First-principles data

free-standing (101) slab of polar orthorhombic (Pca21) ZrO$_2$ with 8 cation layers, c-axis polarization, 1 H$_2$O added to each side of the slab, in-plane cell area 37 Å²
functional: one-shot HSE06 on r2SCAN+rVV10 orbitals and geometries
remark: not checked against measurements; it may have no barrier to the lower form; sensitive to the arrangement of H; only metastable; the k-mesh can miss a band edge
ionisation energy of the positively polarised face: 5.82 eV
IP (P⁻ surface): 7.83 eV
electron affinity χ of the positively poled surface: 1.88 eV
EA (negative polar face): 3.90 eV
computed energy band gap (counting any surface states): 3.94 eV

gaseous WO(NMe2), name: (dimethylamido)oxotungsten
functional: ωB97M-V//ωB97X-D3(BJ)
remark: not checked against measurements; a ground state's spin is unsure
EA (adiabatic): 1.25 eV
anion VDE: 1.33 eV

ruthenium atom in place of aluminum at the Σ5 [001](210) symmetric tilt grain boundary in L12 Al$_3$Sc, segregation site: most compressed Al, boundary area per solute atom = 1.12 nm²
functional: r2SCAN
remark: not checked against measurements
E$_{seg}$ relative to a substitutional site in bulk Al$_3$Sc (negative if bound): -0.30 eV

pristine Ru(10$\bar{1}$0), aniline adsorbed, 0.92 nm² supercell
functional: transition-state theory on r2SCAN+rVV10
remark: r2SCAN+rVV10's magnetism here may be an artefact
Arrhenius parameter E$_a$ of molecular desorption at 250 °C: 3.15 eV
log10 of the frequency factor for molecular desorption in s⁻¹ at 250 °C: 19.3
log10(k$_{des}$/s⁻¹) for molecular desorption at 150 °C: -18.2
log10(k$_{des}$/s⁻¹) for molecular desorption at 250 °C: -11.0
log10(k$_{des}$/s⁻¹) for molecular desorption at 350 °C: -6.2
log10(k$_{des}$/s⁻¹) for molecular desorption at 450 °C: -2.7

amorphous SiO2 with 4.1 OH per nm², reaction [C2H3O2]* + Mo(cht)(CO)3 → [C2H3O2]Mo(cht)(CO)2* + CO (Mo(cht)(CO)3 = tricarbonyl(cycloheptatriene)molybdenum) at a full inhibitor layer of acetic acid (bound by AcOH + OH* → C2H3O2* + H2O; 3.4 per nm²), 1.45 nm² cell
functional: r2SCAN+rVV10
remark: an unconfirmed saddle; one patch of a glass that a learned potential made; the slab has a lower form
d$_{TS}$(Mo–O), reacting atoms: 2.32 Å
d$_{TS}$(Mo–C), reacting atoms: 2.57 Å

rutile-structured TiO$_2$, (101) film strained 25% of the way to the lattice of MoO2, space group P1, the ideal rutile cell's axes
functional: PBEsol on r2SCAN+rVV10 geometries
remark: this method missed its lab check; its symmetry isn't settled
ion-clamped dielectric constant in the a direction: 7.18
ion-clamped dielectric constant along b: 7.27
electronic (ion-clamped) permittivity along c: 8.83

amorphous Si3N4 with 4.3 NH2 and 4.3 NH per nm², carrying the product of N-H* + Mo(NtBu)2(NMe2)2 → N-Mo(NtBu)2(NMe2)* + HNMe2, reaction Mo(NtBu)2(NMe2)* + H2 → MoH(NtBu)(NHtBu)(NMe2)*, 2.33 nm² cell, gas at 10 Pa
functional: transition-state theory on ωB97M-V//r2SCAN+rVV10
remark: not checked against measurements; its edge-sharing tetrahedra may be unusually reactive; one patch of a glass that a learned potential made; the product can fall back, so it assumes a further step that takes 1 s; the slab has a lower form; with estimated vibrations
log10 of the net rate per site in s⁻¹ at 150 °C, ignoring competing reactions: -14.6
log10 of the net rate per site in s⁻¹ at 250 °C, ignoring competing reactions: -14.0
log10 of the net rate per site in s⁻¹ at 350 °C, ignoring competing reactions: -13.7
log10 of the net rate per site in s⁻¹ at 450 °C, ignoring competing reactions: -13.4

wurtzite ZnO doped with 16.7% Mg on the cation sites, (0001) film, in-plane biaxial strain +3%, a single quasi-random Zn$_{40}$Mg$_8$O$_{48}$ configuration
functional: LDA
remark: not checked against measurements
static relative permittivity ε$_r$ normal to c at constant strain: 8.86
ε$_{33}$^S (static): 10.23

pristine Mo(110), inhibitor layer of trichloro(propyl)silane (bound by Si(nPr)Cl3 → SiC3H7* + 3 Cl*), grafting density 0.7 molecules/nm², 1.54 nm² simulation cell
functional: r2SCAN+rVV10
remark: the first product reacted further
fractional coverage based on van der Waals radii: 0.37
largest opening diameter: 6.2 Å
average elevation of the molecules' outermost atoms above the surface: 5.2 Å

reaction Al(C2H5)(dmap)* → Al(C2H5)* + dmap* on Al-terminated θ-CuAl2(001), dmap: 1-dimethylamino-2-propoxide
functional: optB88-vdW//rev-vdW-DF2
remark: the same calculation in rev-vdW-DF2 missed its lab check; DFT didn't follow the whole path
E$_a$ from the adsorbed reactant: 1.00 eV

gas-phase reaction GaH3(PH3) → GaH3 + PH3
functional: a collision-limit estimate on PBE0-D3(BJ)
remark: not checked against measurements
upper bound on log10(k∞/s⁻¹) at 200 °C: 10.1
upper bound on log10(k∞/s⁻¹) at 300 °C: 11.1
upper bound on log10(k∞/s⁻¹) at 400 °C: 11.8

La,Sc-codoped polar orthorhombic (Pca2_1) Hf$_{0.5}$Zr$_{0.5}$O$_2$ with La on 3.12% and Sc on 3.12% of the cation sites and compensating vacancies on 1.56% of the O sites, zero external stress, one special quasi-random Hf$_{15}$Zr$_{15}$LaScO$_{63}$ cell, domain-wall-free switching with interchange of the spacer and polar layers
functional: r2SCAN+rVV10
remark: another path to the same state is lower
average volume per cation in the transition-state structure: 35.96 Å^3
computed energy band gap (at the transition state): 3.97 eV

CHF$_3$ adsorption complex on hydroxylated wz-ZnO(10$\bar{1}$0) (3.0 terminal OH/nm², 3.0 bridging OH/nm², 3.0 H$_2$O/nm²), 0.75 intact molecules per nm²
functional: ωB97M-V//r2SCAN+rVV10
remark: not checked against measurements
ΔE$_{ads}$ (negative means binding): -0.32 eV

amorphous InGaZnO4 with 6.9 OH per nm², reaction O-H* + O-AlMe(OiPr)* → (O)2Al(OiPr)* + CH4 (later ligand exchange; following O-H* + AlMe2(OiPr) → O-AlMe(OiPr)* + CH4; the grafted Al is bonded to two O of the surface), 1.16 nm² cell
functional: r2SCAN+rVV10
remark: one patch of a glass that a learned potential made
bond distance of the new Al-O bond in the product state: 1.78 Å

gas-phase dissociation SiF4(PMe3) → SiF4 + PMe3
functional: PBE0-D3(BJ)//ωB97X-D3(BJ)
remark: not checked against measurements
BDE at 0 K: 0.31 eV

dissociative attachment process e + CF$_3$CH$_2$I → I⁻ + CF$_3$CH$_2$ in the gas phase, parent molecule: 1,1,1-trifluoro-2-iodoethane
functional: ωB97M-V//ωB97X-D3(BJ)
remark: not checked against measurements
thermodynamic threshold (T = 0 K): -0.66 eV